Simulation summary

Zn2CdF2Br4 in I4/mmm / DFT-LDA / hole effective mass (harmonic mean over directions) 0.820 mₑ